Computed values

Compound & Symmetry & Functional & Volume [Å³ per atom] \\
\hline
In3GaAl3P7 & #160 & HSE06 & 22.6 \\